Task: estimate the HSE06 hybrid DFT result for cubic In4Pt3Pd (Im-3m) (+1.5% uniaxial strain along [110]).
Answer: D(E) averaged from about 0.2 eV below to about 0.2 eV above EF 0.288 states/eV per atom, E_strain -0.597 meV/atom and stress along the uniaxial loading direction (positive for tension) 0.766 GPa

Task: estimate the DFT (PBEsol) result for hexagonal PbMn2 (P-62m).
Answer: D(E) averaged from about 0.2 eV below to about 0.2 eV above EF 0.869 states/eV per atom, degree of spin polarisation around EF -64.61 % and largest atomic spin magnetic moment 3.314 μ_B

Q: What does r2SCAN meta-GGA give for Mg4PdCu2 (R-3m)?
A: The D(E) averaged from about 0.2 eV below to about 0.2 eV above EF is 0.346 states/eV per atom.

Task: estimate the DFT (PBEsol) result for tetragonal GaRu8 (I4/mmm) (on the lattice of Cu8Ga).
Answer: D(E) averaged from about 0.2 eV below to about 0.2 eV above EF 0.689 states/eV per atom, G_VRH 260.6 GPa, Hill Young's modulus EH 680.3 GPa, C11 981.2 GPa, C12 331.9 GPa and C13 445.4 GPa

Q: What does DFT-LDA give for tetragonal Ni2MoZrSi4 (P4mm)?
A: The D(E) averaged from about 0.2 eV below to about 0.2 eV above EF is 0.716 states/eV per atom.

Q: What does DFT-LDA give for tetragonal Ni3PdV2 (P4/mmm)?
A: The D(E) averaged from about 0.2 eV below to about 0.2 eV above EF is 1.112 states/eV per atom.

Q: What does r2SCAN meta-GGA give for tetragonal Pd3CuSr2P4 (P-4m2) (+3% biaxial strain in the (001) plane) (remark: doubtful)?
A: The D(E) averaged from about 0.2 eV below to about 0.2 eV above EF is 0.403 states/eV per atom and the E_strain is 13.23 meV/atom.

Experiment gives PdMn (P4/mmm) an ordered moment of 4.4 μB (for Mn, neutron diffraction).
Q: What does r²SCAN+SOC give for B2 PdMn (remark: not the ground state)?
A: The D(E) averaged from about 0.2 eV below to about 0.2 eV above EF is 0.509 states/eV per atom, the largest atomic spin magnetic moment is 4.101 μ_B and the highest atom-resolved orbital moment mL in absolute value is 0.024 μ_B.

Q: What does r²SCAN+SOC give for WPd4 (R-3m)?
A: The D(E) averaged from about 0.2 eV below to about 0.2 eV above EF is 1.050 states/eV per atom.

Task: estimate the DFT-LDA result for tetragonal V2Si (I4/mmm).
Answer: D(E) averaged from about 0.2 eV below to about 0.2 eV above EF 0.611 states/eV per atom and mean Fermi velocity ⟨vF⟩ 3.243 10⁵ m/s

Q: What does DFT (PBEsol) give for HfCuGe (P63/mmc)?
A: The D(E) averaged from about 0.2 eV below to about 0.2 eV above EF is 0.330 states/eV per atom.

Task: estimate the DFT-LDA result for Mn2AlGa (P4/mmm).
Answer: D(E) averaged from about 0.2 eV below to about 0.2 eV above EF 0.560 states/eV per atom, mean Fermi velocity ⟨vF⟩ 3.934 10⁵ m/s, degree of spin polarisation around EF -37.11 %, largest atomic spin magnetic moment 2.117 μ_B, MCA energy (positive for easy-axis anisotropy) 0.143 meV/atom and magnetocrystalline anisotropy energy density (positive for an easy axis) 1.865 MJ/m³